DFT results

Li2Zn6Al15TaO32 [R-3m] / r²SCAN / modulus of elasticity in shear: 94 GPa / Young's modulus: 241 GPa
Li2WO4 [R-3] / r²SCAN / modulus of elasticity in shear: 19 GPa / Young's modulus: 50 GPa